DFT results

transition-state theory on ωB97M-V//r2SCAN+rVV10 run on amorphous Al2O3 with 7.2 OH per nm², reaction [C4H9O3P]H* + Ru(EtCp)2 → [C4H9O3P]Ru(EtCp)* + EtCpH (Ru(EtCp)2 = bis(ethylcyclopentadienyl)ruthenium) at a full inhibitor layer of butylphosphonic acid (bound by BuPO3H2 + OH* → PC4H10O3* + H2O; 5.4 per nm²), 1.11 nm² cell, gas at 10 Pa (remark: not checked against measurements; an unconfirmed saddle; one patch of a glass that a learned potential made; the reference layer relaxed to a lower form; the separated products may be too high; the slab has a lower form; with estimated vibrations) finished: log10 of the net turnover frequency in s⁻¹ at 150 °C, neglecting competing reactions = -38.5, log10 of the net turnover frequency in s⁻¹ at 250 °C, neglecting competing reactions = -31.6, log10 of the net turnover frequency in s⁻¹ at 350 °C, neglecting competing reactions = -26.9
transition-state theory on HSE06-D3(BJ)//r2SCAN+rVV10 run on dried a-SiO₂ with strained, exposed Si sites and 1.4 free OH/nm², reaction O-H* + GeCl4 → O-GeCl3* + HCl, 1.45 nm² supercell, gas pressure 10 Pa (remark: r2SCAN+rVV10 missed its lab check on sticking probabilities; one patch of a glass that a learned potential made; the slab has a lower form) finished: log10 of the net turnover frequency in s⁻¹ at 150 °C, neglecting competing reactions = -6.0, log10 of the net turnover frequency in s⁻¹ at 250 °C, neglecting competing reactions = -5.0, log10 of the net turnover frequency in s⁻¹ at 350 °C, neglecting competing reactions = -4.2, log10 of the net turnover frequency in s⁻¹ at 450 °C, neglecting competing reactions = -3.7
transition-state theory on r2SCAN+rVV10 run on clean Ru(0001), reaction SiMe2(nOct)(NMe2) → C12H28NSi* + H* (by C-H scission; SiMe2(nOct)(NMe2) = (dimethylamino)dimethyl(octyl)silane), 1.57 nm² supercell, gas pressure 10 Pa (remark: this method missed its lab check on sticking probabilities; assumes that the H is carried off; crowded by its periodic images) finished: log10 of the net turnover frequency in s⁻¹ at 150 °C, neglecting competing reactions = 4.2, log10 of the net turnover frequency in s⁻¹ at 250 °C, neglecting competing reactions = 4.2, log10 of the net turnover frequency in s⁻¹ at 350 °C, neglecting competing reactions = 4.2, log10 of the net turnover frequency in s⁻¹ at 450 °C, neglecting competing reactions = 4.1
transition-state theory on HSE06-D3(BJ)//r2SCAN+rVV10 run on a-Si₃N₄ surface bearing 4.3 NH₂ groups and 4.3 NH groups per nm², reaction [C5H7O2]* + Hf(NMe2)4 → NMe2* + [C5H7O2]Hf(NMe2)3 (Hf(NMe2)4 = tetrakis(dimethylamido)hafnium) at a full inhibitor layer of acetylacetone (enol) (bound by Hacac + NH2* → C5H7O2* + NH3; 3.4 per nm²), less one molecule per cell,, 1.16 nm² supercell, gas pressure 10 Pa (remark: not checked against measurements; from a constrained structure, not a true saddle; its edge-sharing tetrahedra may be unusually reactive; one patch of a glass that a learned potential made; the final products' energy is unknown; the slab has a lower form; with estimated vibrations) finished: log10 of the net turnover frequency in s⁻¹ at 150 °C, neglecting competing reactions = -45.8, log10 of the net turnover frequency in s⁻¹ at 250 °C, neglecting competing reactions = -38.4, log10 of the net turnover frequency in s⁻¹ at 350 °C, neglecting competing reactions = -33.3